OH-terminated amorphous Al₂O₃ (7.2 OH nm⁻²), reaction [C2F3O2]* + Mo(CO)6 → [C2F3O2]Mo(CO)5* + CO at a full inhibitor layer of CF3COOH (bound by CF3COOH + OH* → C2O2F3* + H2O; 3.6 per nm²), 1.11 nm² cell by rev-vdW-DF2//r2SCAN+rVV10 (remark: not checked against measurements; one patch of a glass that a learned potential made; the slab has a lower form) → reaction energy (from the separated reactants to the adsorbed products) 0.79 eV
gas-phase dissociative ionization e⁻ + WCp2H2 → WCpH2 + Cp⁺ + 2 e⁻ by B2GP-PLYP-D3(BJ)//ωB97X-D3(BJ) (remark: not checked against measurements; a ground state's spin is unsure) → thermochemical threshold energy at 0 K 14.10 eV